According to PBEsol, the (110) PdTa surface (space group P4/nmm) (slab thickness = 11.6 Å) has a workfunction of 4.7 eV.